Simulation summary

Task: estimate the r2SCAN+rVV10 result for a-Ta$_{0.94}$Al$_{0.06}$O$_{2.44}$ (remark: a learned potential made the glass).
Answer: average Born effective charge of Al 3.33 e, average Born effective charge of O -2.49 e and average Born effective charge of Ta 6.24 e

Task: estimate the r2SCAN+rVV10 result for amorphous Si51Al49 oxynitride with 12% N (remark: a learned potential made the glass).
Answer: average Born effective charge of Al 2.73 e, average Born effective charge of N -2.03 e, average Born effective charge of O -1.75 e and average Born effective charge of Si 3.17 e

Q: What does r2SCAN+rVV10 give for a-Nb$_{0.61}$La$_{0.17}$Ti$_{0.12}$Si$_{0.1}$O$_{2.22}$ (remark: a learned potential made the glass)?
A: The average Born effective charge of La is 4.57 e, the average Born effective charge of Nb is 5.89 e, the average Born effective charge of O is -2.40 e, the average Born effective charge of Si is 3.95 e and the average Born effective charge of Ti is 4.93 e.

Q: What does r2SCAN+rVV10 give for a-Al$_{0.33}$Si$_{0.31}$Hf$_{0.24}$Mg$_{0.12}$O$_{1.71}$ (remark: a learned potential made the glass)?
A: The average Born effective charge of Al is 2.86 e, the average Born effective charge of Hf is 4.55 e, the average Born effective charge of Mg is 2.13 e, the average Born effective charge of O is -1.93 e and the average Born effective charge of Si is 3.30 e.

Task: estimate the r2SCAN+rVV10 result for amorphous Ga24Sb18Se58 (remark: a learned potential made the glass).
Answer: average Born effective charge of Ga 2.55 e, average Born effective charge of Sb 2.71 e and average Born effective charge of Se -1.90 e

Task: estimate the r2SCAN+rVV10 result for amorphous aluminum silicon oxynitride (Si/(Al+Si) = 0.35, N/(N+O) = 0.37) (remark: a learned potential made the glass).
Answer: average Born effective charge of Al 2.77 e, average Born effective charge of N -2.24 e, average Born effective charge of O -1.94 e and average Born effective charge of Si 3.13 e

Q: What does r2SCAN+rVV10 give for amorphous silicon-carbon-nitrogen-hydrogen (45 at.% Si, 22 at.% C, 11 at.% N and 22 at.% H, mass density 2.372 g cm⁻³) (remark: a learned potential made the glass)?
A: The average Born effective charge of C is -2.50 e, the average Born effective charge of H is -0.53 e, the average Born effective charge of N is -2.87 e and the average Born effective charge of Si is 2.17 e.

Task: estimate the r2SCAN+rVV10 result for amorphous Bi40Ta12Te48 oxide (remark: a learned potential made the glass).
Answer: average Born effective charge of Bi 4.45 e, average Born effective charge of O -2.40 e, average Born effective charge of Ta 6.27 e and average Born effective charge of Te 4.07 e

Task: estimate the r2SCAN+rVV10 result for a-Ti$_{0.85}$Sc$_{0.1}$Zr$_{0.05}$O$_{1.95}$ (remark: a learned potential made the glass).
Answer: average Born effective charge of O -2.65 e, average Born effective charge of Sc 4.19 e, average Born effective charge of Ti 5.26 e and average Born effective charge of Zr 5.64 e

Q: What does r2SCAN+rVV10 give for a-Ta$_{0.75}$Ti$_{0.14}$Hf$_{0.11}$O$_{2.38}$ (remark: a learned potential made the glass)?
A: The average Born effective charge of Hf is 5.35 e, the average Born effective charge of O is -2.53 e, the average Born effective charge of Ta is 6.28 e and the average Born effective charge of Ti is 5.02 e.

Q: What does r2SCAN+rVV10 give for amorphous Sn58Al23In19 oxide (remark: a learned potential made the glass)?
A: The average Born effective charge of Al is 2.96 e, the average Born effective charge of In is 3.35 e, the average Born effective charge of O is -2.06 e and the average Born effective charge of Sn is 4.09 e.

Q: What does r2SCAN+rVV10 give for amorphous boron-carbon-nitrogen-hydrogen (49 at.% B, 24 at.% C, 10 at.% N and 17 at.% H, mass density 2.634 g cm⁻³) (remark: a learned potential made the glass; the glass is under strong stress)?
A: The average Born effective charge of B is 1.15 e, the average Born effective charge of C is -1.41 e, the average Born effective charge of H is 0.00 e and the average Born effective charge of N is -2.23 e.

Q: What does r2SCAN+rVV10 give for a-Zn$_{0.42}$Ge$_{0.25}$In$_{0.17}$Al$_{0.16}$O$_{1.42}$ (remark: a learned potential made the glass)?
A: The average Born effective charge of Al is 2.77 e, the average Born effective charge of Ge is 3.38 e, the average Born effective charge of In is 3.21 e, the average Born effective charge of O is -1.93 e and the average Born effective charge of Zn is 2.14 e.

Task: estimate the r2SCAN+rVV10 result for amorphous Ge32As7Se61 (remark: a learned potential made the glass).
Answer: average Born effective charge of As 1.17 e, average Born effective charge of Ge 2.34 e and average Born effective charge of Se -1.35 e

Task: estimate the r2SCAN+rVV10 result for amorphous La59Hf31Pb5Te5 oxide (remark: a learned potential made the glass).
Answer: average Born effective charge of Hf 4.79 e, average Born effective charge of La 4.15 e, average Born effective charge of O -2.57 e, average Born effective charge of Pb 2.75 e and average Born effective charge of Te 3.71 e

Task: estimate the r2SCAN+rVV10 result for amorphous Zn80Hf20 oxide (remark: a learned potential made the glass).
Answer: average Born effective charge of Hf 4.80 e, average Born effective charge of O -2.20 e and average Born effective charge of Zn 2.10 e